Calculated properties

crystal, symmetry, theory, remark, lowest optical phonon at the zone centre (negative if imaginary) [cm⁻¹]
trigonal LaCu3As2, P-3m1, PET-MAD-S 1.6 (machine-learned potential), -, 65.48
HgCdSTe, R3m, Stillinger-Weber (force field), -, 55.77
monoclinic ZnCd2Mg2O5, Cm, MACE-MPA-0 (machine-learned potential), -, 61.82
hexagonal AuW4GeC2, P-6m2, DFT (r2SCAN), -, 57.56
Nb5MnRh4, P4/mmm, DFT-PBEsol, -, 25.73
YCuF6, R-3m, DFT-PBEsol, doubtful, -67.43
Mn2FeCoN4, I-4, SevenNet-0 (machine-learned potential), -, 53.49
LiAgIn2Se4, I-4, DFT-PBEsol, -, 38.46
Hf6P2As, P-62m, PET-OMat-S (machine-learned potential), -, 54.82
Sr2La2CuAgO8, Amm2, MACE-MPA-0 (machine-learned potential), -, -106.9
trigonal Ac2SeTeCl2, P-3m1, SevenNet-l3i5 (machine-learned potential), -, 21.92
orthorhombic Hg2Cu4SiGeS8, Amm2, SevenNet-l3i5 (machine-learned potential), -, 38.04